| formula | space group | case | functional | result |
|---|---|---|---|---|
| HfRuPb2O6 | I4/m | - | LDA | net moment 0.19 μB/atom |
| NiIrGe | P63/mmc | - | r²SCAN+rVV10 | calculated band gap 0.00 eV |
| eta-Hf3N2 | R-3m | (0001) in-plane biaxial strain of -1% | SevenNet-l3i5 (machine-learned potential) | energy relative to the unstrained cell 3.113 meV/atom; mean in-plane stress, positive in tension -3.641 GPa |
| GeTiO4 | P-421m | - | rigid-ion Morse (force field) | volume 9.9 Å³/atom |